Calculated properties

missing O atom near the SiO2-on-4H-SiC interface on the polar faces (model 3), 5.2 Å into amorphous SiO2 from interface 2, C face (000-1) of 4H-SiC against SiO2, site bonded to 2 Si, EF at the 4H-SiC VBM, O2 molecule reference by HSE06 (remark: one site in one model; not checked against measurements) → defect formation energy in charge state +1 5.69 eV, defect formation energy in charge state 0 5.86 eV
CCHCHC(C)C adsorbed on Ir(211) precovered with 3.7 O per nm², 1.09 nm² cell by RPBE//rev-vdW-DF2 (remark: the same calculation in rev-vdW-DF2 missed its lab check on clean surfaces) → formation energy relative to CH4(g) and H2(g) 10.04 eV, change in adsorption energy relative to the clean surface (positive = weaker binding) 1.73 eV
additional O adatom on Rh(111) already carrying 9.9 O atoms/nm², surface cell area 1.01 nm² by r2SCAN+rVV10//rev-vdW-DF2 (remark: the same calculation in rev-vdW-DF2 missed its lab check on clean surfaces; the layer rearranges into a higher form than its reference, and a lower one may exist; the search may have missed a lower arrangement of the layer; the slab's lower magnetic state isn't used) → formation energy relative to H2O(g) and H2(g) 1.27 eV, change in adsorption energy relative to the clean surface (positive = weaker binding) 1.10 eV
Al(dmap) adsorbed on Al/Ni-terminated NiAl(110) precovered with 3.2 Al(CH3) per nm², 0.94 nm² cell, dmap: 1-dimethylamino-2-propoxide by RPBE//rev-vdW-DF2 (remark: the same calculation in rev-vdW-DF2 missed its lab check on clean surfaces) → E_f [Al(s)/CH4(g)/H2O(g)/NH3(g)/H2(g) references] 4.77 eV, change in adsorption energy relative to the clean surface (positive = weaker binding) 0.76 eV
CH3CH2CH on the Si/Ti-terminated (0001) surface of Ti5Si3 by optB88-vdW//rev-vdW-DF2 (remark: the same calculation in rev-vdW-DF2 missed its lab check; the program warned about an electronic state) → formation energy relative to CH4(g) and H2(g) 0.95 eV
BH2 adsorbed on Mo(321) precovered with 3.6 N(CH3)2 per nm², 1.11 nm² cell by RPBE//rev-vdW-DF2 (remark: the same calculation in rev-vdW-DF2 missed its lab check on clean surfaces; the layer rearranges into a higher form than its reference, and a lower one may exist) → formation energy relative to BH3(g) and H2(g) -1.74 eV, change in adsorption energy relative to the clean surface (positive = weaker binding) 0.56 eV
atomic H adsorbed on Ru(10-15) precovered with 2.2 tmm per nm², 1.35 nm² cell, tmm: trimethylenemethane by RPBE//rev-vdW-DF2 (remark: the same calculation in rev-vdW-DF2 missed its lab check on clean surfaces; the layer rearranges into a lower form than its reference; the layer has a lower arrangement that the search missed; the search may have missed a lower arrangement of the layer) → reaction energy of formation from gaseous H2 -0.52 eV, change in adsorption energy relative to the clean surface (positive = weaker binding) 0.01 eV
CHOH adsorbed on Al/Ru-terminated RuAl(110) by rev-vdW-DF2 (remark: this method missed its lab check) → formation energy referenced to gas-phase CH4, H2O and H2 0.96 eV